## Hg4CdSeTe4 [Imm2], (010) slab, thickness t = 6.8 Å
DFT (LDA) results
ionization energy: 5.07 eV

## In5YLa4 [P4/mmm], (110) slab, thickness t = 8.1 Å
optB88-vdW results
remark: doubtful: it includes the strain energy of another functional's geometry
surface formation energy: 0.95 J/m2

## Pt2Fe [I41/amd], (001) slab, thickness t = 23.0 Å
DFT-r2SCAN results
electron work function: 5.19 eV

## SrLaRh2N2 [P-4m2], O substituting for N, 1 in 8
DFT-r2SCAN results
energy of substitution: -2.17 eV